Computed values

Crystal & Functional & Remark & BDE_298 [kJ mol⁻¹] & ΔrG (298 K, 1 bar) [kJ mol⁻¹] & ΔrG (500 K, 1 bar) [kJ mol⁻¹] & ΔrG (700 K, 1 bar) [kJ mol⁻¹] \\
\hline
gas-phase reaction BMe2(CF3) → BMe2 + CF3 & ωB97M-V//PBE0-D3(BJ) & not checked against measurements & 452.1 & 401 & 365 & 329 \\